{"formula": "orthorhombic BiO7Ru2", "sg": "I2_12_12_1, No. 24", "xc": "r2SCAN", "net spin moment [μ_B/atom]": 0.0}